formula  symmetry  system  method  remark  H2 dissociation final-state energy E_FS (adjacent fragments, ML potential energies and geometries) [eV]
Cu2CoO5  C2/c  (10-1) surface  PET-MAD, on structures that it relaxed and DFT didn't  on (10−1), next to O  -3.88
Ba4OZn (100) surface  Cmcm  -  PET-MAD, on structures that it relaxed and DFT didn't  on (100), next to Ba and Zn  -1.27